DFT results

1. potassium scandium tin oxide (KScSn2O6) (P4/mmm, no. 123): DFT (PBEsol) formation energy from the elements -1.9 eV per atom